RPBE//r2SCAN+rVV10 run on clean Pt(111), reaction Ru(acac)3 → Ru(acac)2* + acac* (Ru(acac)3 = tris(acetylacetonato)ruthenium), surface cell area 1.67 nm² (remark: r2SCAN+rVV10 missed its lab check on barriers; a higher saddle may lie on the way; its electronic state is in doubt; the adsorbed molecule has a nearly broken bond; the saddle may be that of another motion) finished: reaction barrier from the adsorbed state = 1.01 eV
rev-vdW-DF2//r2SCAN+rVV10 run on non-crystalline HfO2 with 6.7 surface OH groups per square nanometer, reaction Ru(acac)3 → Ru(acac)2* + acac* (Ru(acac)3 = tris(acetylacetonato)ruthenium), surface cell area 2.39 nm² (remark: r2SCAN+rVV10 missed its lab check on barriers; a higher saddle may lie on the way; a lower path may exist; one patch of a glass that a learned potential made; the saddle covers only part of the step) finished: reaction barrier from the adsorbed state = 1.89 eV, ΔE‡ relative to the separated reactants = 0.70 eV
rev-vdW-DF2//r2SCAN+rVV10 run on clean (110)-oriented RuO2 surface, reaction Hf(NMe2)4 → C8H23HfN4* + H* (by C-H scission; Hf(NMe2)4 = tetrakis(dimethylamido)hafnium), surface cell area 1.18 nm² (remark: r2SCAN+rVV10 missed its lab check on barriers; its electronic state is in doubt; r2SCAN+rVV10's magnetism here may be an artefact) finished: reaction barrier from the adsorbed state = 0.03 eV, ΔE‡ relative to the separated reactants = -4.03 eV
r2SCAN+rVV10 run on Si(100)-(2×1), with one H on each dimer atom, carrying the product of Si-H* + Ru(EtCp)(dmpd) → Si-Ru(EtCp)* + Hdmpd, reaction Ru(EtCp)* + H2 → RuH* + EtCpH, surface cell area 1.18 nm² (remark: not checked against measurements; the reference surface relaxed to a lower form; the saddle may be that of another motion) finished: reaction barrier from the adsorbed state = 0.41 eV, ΔE‡ relative to the separated reactants = 0.16 eV, largest barrier from any local minimum along the path = 0.99 eV
RPBE//r2SCAN+rVV10 run on bare TiN(100), reaction C4H10O3P* + H2O → BuPO3H2 + OH* at a full inhibitor layer of butylphosphonic acid (bound by BuPO3H2 → PC4H10O3* + ½ H2; 5.6 per nm²), 1.78 nm² cell (remark: r2SCAN+rVV10 missed its lab check on layers' densities and losses; a higher saddle may lie on the way; its electronic state is in doubt) finished: reaction barrier from the adsorbed state = 2.29 eV
rev-vdW-DF2//r2SCAN+rVV10 run on AlN(0001), with NH2 on three in four of the top Al atoms and NH3 on the rest, carrying the product of Mo(cht)(CO)3 → Mo(cht)(CO)2* + CO, reaction Mo(cht)(CO)2* + H2 → Mo(cht)(CO)(H2)* + CO, surface cell area 1.00 nm² (remark: not checked against measurements; the ligand could probably leave far faster unaided; the polar slab has an unscreened field) finished: reaction barrier from the adsorbed state = 2.02 eV, ΔE‡ relative to the separated reactants = 1.93 eV
r2SCAN+rVV10 run on amorphous MoO3 slab with a surface OH density of 4.1 per nm², modeling the native oxide on molybdenum, reaction O-H* + Ru(EtCp)(dmpd) → O-Ru(EtCp)* + Hdmpd (Ru(EtCp)(dmpd) = (2,4-dimethylpentadienyl)(ethylcyclopentadienyl)ruthenium), surface cell area 1.46 nm² (remark: this method missed its lab check on barriers; an electron probably moves on adsorption; from a constrained structure, not a true saddle; its electronic state is in doubt; one patch of a glass that a learned potential made; the adsorbed molecule is an ion) finished: reaction barrier from the adsorbed state = 1.21 eV
r2SCAN+rVV10 run on clean W(110), reaction C2H5S* → C2H4 + SH* at a full inhibitor layer of diethyl disulfide (bound by Et2S2 → 2 C2H5S*; 2.7 per nm²), surface cell area 1.48 nm² (remark: this method missed its lab check on layers' densities and losses) finished: activation barrier = 1.42 eV, largest barrier from any local minimum along the path = 2.26 eV
optB88-vdW//r2SCAN+rVV10 run on clean Ru(0001), reaction C5H14NSi* → CH2* + C4H12NSi* at a full inhibitor layer of (dimethylamino)trimethylsilane (bound by SiMe3(NMe2) → SiC5H14N* + ½ H2; 1.9 per nm²), surface cell area 1.57 nm² (remark: r2SCAN+rVV10 missed its lab check on layers' densities and losses; a lower path may exist) finished: activation barrier = 0.30 eV
HSE06-D3(BJ)//r2SCAN+rVV10 run on Si0.5Ge0.5(100)-(2×1), with one Cl on each dimer atom, reaction Cl* + PH2(tBu) → H* + PH(tBu)Cl (PH2(tBu) = (tert-butyl)phosphine), 1.22 nm² cell (remark: r2SCAN+rVV10 missed its lab check on barriers; a lower path may exist; a lower, reacted state exists; one random arrangement of the alloy) finished: reaction barrier from the adsorbed state = 2.32 eV
r2SCAN+rVV10 run on Cu2O(100) with 5.6 bridging OH per nm² (a model of copper's native oxide), carrying the product of Ru(C6H6)(chd) → C12H13Ru* + H* (by C-H scission, and then H2O leaves to the gas, taking the surface's OH with it), reaction Ru(chd)(C6H5)* + H2 → Ru(C6H5)(H2)* + chd (with the co-reactant's H-H bond parted), surface cell area 1.43 nm² (remark: not checked against measurements; a higher saddle may lie on the way; a lower path may exist; an unconfirmed saddle; the precursor's own reaction is doubtful; the saddle may be that of another motion) finished: reaction barrier from the adsorbed state = 1.22 eV, ΔE‡ relative to the separated reactants = 1.12 eV
rev-vdW-DF2//r2SCAN+rVV10 run on (101) surface of α-cristobalite SiO2 with an areal chlorine density of 4.9 nm⁻², reaction MoOCl4 → MoOCl4(Cl)* (in which the surface's Si-Cl bond parts, with what it took from the surface in brackets), surface cell area 1.63 nm² (remark: r2SCAN+rVV10 missed its lab check on barriers) finished: reaction barrier from the adsorbed state = 1.32 eV, ΔE‡ relative to the separated reactants = 0.92 eV